| Formula | Symmetry | Case | Theory | Remark | Substitution energy E_sub [eV] |
|---|---|---|---|---|---|
| Ti3Co3Ge2Si | P3 | As_{Ge} center (next to 3 Co and 6 Ti), 1 in 6 | DFT-PBEsol | - | -0.55 |
| SnSiO4 | Cmmm | F_{O} center (3-fold site), 1 in 16 | DFT-PBE | - | 1.25 |
| rutile-type CoF2 | - | In_{Co} center, under -1.6% of biaxial strain in the (001) plane, 1 in 8 | DFT-r2SCAN | doubtful: it includes the strain energy of another functional's geometry | 0.57 |
| Lu2CdS4 | I41/amd | Ag_{Cd} center, 1 in 4 | DFT-PBE | - | 1.91 |
| SnGe3 | P3m1 | Ga_{Ge} center (site 3 of 9), 1 in 27 | PET-OMat-S (machine-learned potential) | - | 0.06 |
| 2H-SiC | - | Sb_{C} center, 1 in 24 | SCAN | doubtful: it includes the strain energy of another functional's geometry | 8.46 |
| ZrTi3O8 | Cm | N_{O} center (site 1 of 8), 1 in 24 | DFT-PBEsol | - | 4.96 |
| Ga6P5As | R3 | Pb substituting for Ga (site 3 of 4), 1 in 12 | DFT-PBE | - | 2.00 |
| Co2ZrSi2 | I4/mmm | Ru substituting for Co, 1 in 10 | DFT-PBE | doubtful: it includes the strain energy of another functional's geometry | 0.20 |
| HfTi3O8 | C222 | S_{O} center (site 1 of 3), 1 in 24 | DFT-PBE | doubtful: it includes the strain energy of another functional's geometry | 4.03 |
| cubic AlSb | - | P_{Sb} center, 1 in 16 | DFT-PBEsol | - | -0.60 |
| LaNi2SnSi | I4mm | In_{Si} center, 1 in 5 | DFT-PBE | - | 0.49 |
| MgPb2 | P-6m2 | Bi_{Pb} center (next to 6 Mg and 6 Pb), 1 in 16 | DFT-r2SCAN | doubtful: it includes the strain energy of another functional's geometry | 0.10 |
| Ga2TeSe | P-6m2 | Ge_{Ga} center (next to 1 Ga and 3 Te), 1 in 16 | PET-OMat-S+D3(BJ) (machine-learned potential) | - | 0.81 |
| In2AlGaAsSb3 | Amm2 | Cd_{Ga} center, 1 in 4 | DFT-PBEsol | - | 0.34 |
| MoSeTe | P-6m2 | W substituting for Mo (next to 6 Se), 1 in 8 | SCAN | doubtful: it includes the strain energy of another functional's geometry | 0.53 |